When an isolated pair of neutral Zr and Ag atoms (lowest electronic state found, head-on collision, by centre-of-mass energy) is calculated with scalar-relativistic LDA (remark: not checked against measurements), the distance of closest approach at 1000 eV is 0.684 Å and the distance of closest approach at 3000 eV is 0.4836 Å.
We ran r2SCAN+rVV10//rev-vdW-DF2 on the reaction AlH2(CH3CH(CH3)O)* → AlH(CH3CH(CH3)O)* + H* on Al-terminated γ-TiAl(110) (remark: this method puts whole depositions too far uphill; the slab's lower magnetic state isn't used) and found that its reaction energy with each species adsorbed separately is -0.48 eV.
We ran RPBE + Boltzmann transport with electron-phonon scattering on LiCu2Ge [Fm-3m] (remark: the same calculation in r2SCAN missed its lab check on Hall coefficients for a constant mean free path) and found that its ordinary low-field Hall coefficient RH at 295 K (negative for electrons) is 1.32 ×10⁻¹⁰ m³/C and its μ_Hall (T = 295 K, e-ph scattering only) is 16 cm² V⁻¹ s⁻¹.
When tricarbonyl(trimethylenemethane)ruthenium adsorbed on a full inhibitor layer of trimethoxy(propyl)silane (bound by Si(nPr)(OMe)3 + H* → SiC5H13O2* + CH4O; 2.3 per nm²), less one molecule per cell, on hydroxylated m-ZrO2(-111) with 4.5 bridging OH/nm² (1.33 nm² periodic slab model) is calculated with transition-state theory on HSE06-D3(BJ)//r2SCAN+rVV10 (remark: not checked against measurements; with estimated vibrations), the Arrhenius activation energy of molecular desorption at 250 °C is 1.12 eV, the log10 of the rate constant for non-dissociative desorption in s⁻¹ at 150 °C is 3.5, the log10 of the rate constant for non-dissociative desorption in s⁻¹ at 250 °C is 6.0 and the log10 of the rate constant for non-dissociative desorption in s⁻¹ at 350 °C is 7.8.